Q: What does r2SCAN+rVV10 give for Fm-3m RbF(100) on I41/a BaMoO4(001)?
A: The W_sep is 0.519 J/m2, the shortest interfacial contact distance is 2.63 Å and the interfacial dipole energy is -1.56 eV.

Task: estimate the DFT (r2SCAN) result for Cl1 F2 In3 [P213].
Answer: volume per atom 24.4 A^3/atom

Task: estimate the r2SCAN+rVV10 with HSE06 band edges result for Ni(001) bonded to Mg2SiO4(100).
Answer: Schottky barrier Φn 3.03 eV

Q: What does DFT (r2SCAN) give for the Mg/Ge(111) metal-semiconductor junction?
A: The specific interfacial energy is 0.147 J/m2.

Task: estimate the DFT (r2SCAN) result for B6 Cu1 V5 [Amm2].
Answer: E_form -0.69 eV/atom

Task: estimate the DFT (r2SCAN) result for the In2 O1 Sc6 (100) surface [Fm-3m].
Answer: E_surf 1.26 J/m2

Task: estimate the r2SCAN+rVV10 with HSE06's edges result for Hf3 N2 [R-3c] (partner: GaN(10-10), face: (0 1 2)).
Answer: electron barrier height Φe of the Schottky contact to GaN(10−10), calculated with r2SCAN+rVV10 and HSE06 band-edge positions 1.75 eV and p-type Schottky barrier height on GaN(10−10) (r2SCAN+rVV10 with HSE06 band edges) 1.49 eV

Task: estimate the r2SCAN+rVV10 result for a film of BaF2(110) (Fm-3m) on AlSb(110) (F-43m).
Answer: W_sep 0.971 J/m2, shortest interfacial contact distance 1.78 Å and interfacial dipole energy -2.83 eV

Q: What does r2SCAN+rVV10 with HSE06 band edges give for P3121 AlPO4(0001) on P41212 SiO2(101)?
A: The ΔEv (AlPO4 relative to SiO2) is -0.743 eV and the ΔEc (AlPO4 relative to SiO2) is -0.458 eV.

Q: What does DFT (r2SCAN) give for B6 Ga1 Ta2 Zr2 [R-3m]?
A: The net magnetization is 0.00 Bohr magnetons per atom.

Task: estimate the r2SCAN+rVV10 with HSE06 band edges result for P-3m1 La2O2S(0001) on Ia-3 Y2O3(110).
Answer: ΔEv (La2O2S relative to Y2O3) 0.962 eV and ΔEc (La2O2S relative to Y2O3) -0.633 eV

Task: estimate the HSE06 with spin–orbit coupling result for the GaSb/In0.625Al0.375As0.8125Sb0.1875 interface on a (001) In0.55Ga0.45As substrate.
Answer: ΔEc (In0.625Al0.375As0.8125Sb0.1875 relative to GaSb) -0.514 eV, ΔEv (GaSb relative to In0.625Al0.375As0.8125Sb0.1875) 0.756 eV, computed band gap Eg of GaSb 0.650 eV and computed band gap Eg of In0.625Al0.375As0.8125Sb0.1875 0.892 eV

Task: estimate the r2SCAN with HSE06 band edges result for the Lu/ZnS(110) metal-semiconductor junction (remark: this method failed a lab check: a barrier's change between two contacts on one III–V crystal; this method failed a lab check: a barrier's change between two nitrides or other such compounds on Si or Ge).
Answer: Schottky barrier Φn 0.556 eV and Schottky barrier Φp 2.80 eV

Task: estimate the DFT (r2SCAN) result for ε-NiIn [P6/mmm].
Answer: energy liberated by reaction with solid Al 1.13 eV per Al atom and first-step mass gain due to Al uptake 5.2 %

Q: What does r2SCAN+rVV10 give for a film of TiO2(101) (I41/amd) on CuGaS2(110) (I-42d)?
A: The W_sep is 0.943 J/m2, the shortest interfacial contact distance is 1.89 Å and the interfacial dipole energy is -0.157 eV.

Q: What does r2SCAN+rVV10 with HSE06 band edges give for the CaSO4(010) (Cmcm)/Sc2O3(100) (Ia-3) interface?
A: The ΔEv (CaSO4 relative to Sc2O3) is -0.880 eV and the ΔEc (CaSO4 relative to Sc2O3) is 1.65 eV.

Task: estimate the r2SCAN+rVV10 result for a film of Ag2F(01-11) (P-3m1) on SrBi2O4(100) (C2/m).
Answer: shortest interfacial contact distance 2.68 Å and interfacial dipole energy 1.16 eV

Task: estimate the DFT (r2SCAN) result for the Cr5 S6 Zn1 (11-21) surface [P-31m].
Answer: work function Φ 4.47 eV

Q: What does r2SCAN+rVV10 with HSE06 band edges give for Fm-3m KF(100) on I-4 ZnGa2S4(100)?
A: The ΔEv (KF relative to ZnGa2S4) is -0.0708 eV and the ΔEc (KF relative to ZnGa2S4) is 4.76 eV.

Q: What does r2SCAN+rVV10 with HSE06 band edges give for the SrTiO3(100) (Pm-3m)/CuScO2(11-20) (P63/mmc) interface?
A: The ΔEv (SrTiO3 relative to CuScO2) is -1.36 eV and the ΔEc (SrTiO3 relative to CuScO2) is -1.67 eV.

Task: estimate the r2SCAN+rVV10 result for a film of MgAl2O4(110) (Fd-3m) on AlGaAs2(112) (P-4m2) [zincblende (110)].
Answer: W_sep 1.39 J/m2, shortest interfacial contact distance 1.80 Å and interfacial dipole energy -1.37 eV

Q: What does r2SCAN+rVV10 give for a film of HfZrO4(001) (P21) [ferroelectric hafnia (100)] on BaSe(100) (Fm-3m)?
A: The W_sep is 0.882 J/m2, the shortest interfacial contact distance is 2.59 Å and the interfacial dipole energy is 1.82 eV.

Q: What does DFT (r2SCAN) give for the D03 TaW3 (331) surface?
A: The E_surf is 3.66 J/m2.

Task: estimate the r2SCAN+rVV10 result for Cd8 F11 Te5 Tl5 [P-4m2].
Answer: E_form -1.60 eV/atom

Task: estimate the r2SCAN+rVV10 with HSE06 band edges result for the MgF2(110) (P42/mnm)/AlGaN2(010) (Pmc21) [wurtzite (10-10)] interface.
Answer: ΔEv (MgF2 relative to AlGaN2) -3.64 eV and ΔEc (MgF2 relative to AlGaN2) 1.60 eV

Q: What does DFT-PBEsol give for Ca2 Hf1 O6 Pb1 [P21/m]?
A: The E_form is -2.62 eV/atom.

Task: estimate the r2SCAN+rVV10 with HSE06 band edges result for the AlSb(100) (F-43m)/P(010) (Cmce) interface.
Answer: ΔEv (AlSb relative to P) -0.00345 eV and ΔEc (AlSb relative to P) 1.16 eV

Q: What does r2SCAN+rVV10 with HSE06 band edges give for Ti3AlC2(0001) (P63/mmc) on a MgGeN2(120) (Pna21) substrate (remark: this method failed a lab check: a barrier's change between two metals on one substrate)?
A: The Schottky barrier Φn is 1.11 eV and the Schottky barrier Φp is 3.06 eV.

Task: estimate the r2SCAN+rVV10 with HSE06 band edges result for HfIr3(111) (Pm-3m) on an AlN(11-20) (P63mc) substrate (remark: this method failed a lab check: a barrier's change between two metals on one substrate).
Answer: Schottky barrier Φn 3.05 eV and Schottky barrier Φp 2.59 eV

Q: What does r2SCAN+rVV10 give for a film of MoS2(0001) (P63/mmc) on AlPO4(0001) (P3121)?
A: The W_sep is 0.306 J/m2, the shortest interfacial contact distance is 2.71 Å and the interfacial dipole energy is -0.772 eV.

Task: estimate the r2SCAN+rVV10 result for a film of PtSe2(0001) (P-3m1) on Pm(0001) (P63/mmc).
Answer: W_sep 2.57 J/m2, shortest interfacial contact distance 2.93 Å and Φ(PtSe2) − Φ(Pm) 1.58 eV

Task: estimate the r2SCAN+rVV10 result for BiTeI on GaSe.
Answer: interlayer binding energy 11.0 meV/Å², interlayer distance d 3.66 Å and interface dipole potential step 0.00203 eV